DFT results

α-cristobalite SiO2(101) with a surface NH2 density of 4.9 nm⁻², etch step (*O)3Si(NH2) + HF(g) + H2O(g) → (*O)2SiF(NH2) + *OH + H2O(g) (HF breaking the Si-O back bond, with H2O as the proton's relay), 1.63 nm² supercell by rev-vdW-DF2//r²SCAN+rVV10 (remark: r2SCAN+rVV10 missed its lab check on barriers; a lower path may exist; the surface is metastable, as it has a lower form) → Ea (from the adsorbed state) 1.46 eV, ΔE‡ measured from the separated reactants 0.18 eV, E(TS) − E(adsorbed products) 0.21 eV